| crystal | system | method | defect formation energy [eV] |
|---|---|---|---|
| B1 zirconium mononitride | neutral hydrogen in an interstitial position (H$_\text{i}$), 32-atom supercell, N-rich conditions | GGA-PBEsol | 1.34 |